DFT results

## ZnBi₂O₄ [C2/m], substitutional Ge impurity at the Bi site, 1 in 8
PBEsol results
total spin magnetic moment of the cell: 1 μB
maximum spin magnetic moment on a single atom: 0.155 μB

## AgInPtO₄ [Imma], substitutional Ni impurity at the Ag site, 1 in 4
r²SCAN results
remark: doubtful: the moment doesn't fit the electron count, so bands are partly filled on this k-mesh
total spin magnetic moment of the cell: 1.5 μB
maximum spin magnetic moment on a single atom: 1.512 μB